First-principles data

DFT-r2SCAN predicts that Sr2InNbO6 [P21/c] has a magnetization M of 0.00 Bohr magnetons per atom.
r2SCAN+rVV10 gives Cs2KAuF6 [#123] a crystal density of 5.12 g/cm^3 and a cohesive energy of 3.52 eV/atom.